First-principles data

## HfPtGa (space group P63/mmc)
optB88-vdW results
elastic stiffness c33: 184.3 GPa
elastic stiffness c44: 40.91 GPa
isotropic Poisson ratio (VRH): 0.343
speed of sound (longitudinal, polycrystalline): 4.049 km/s
transverse acoustic velocity vT in polycrystalline form: 1.978 km/s
elastic Debye temperature θD: 256.4 K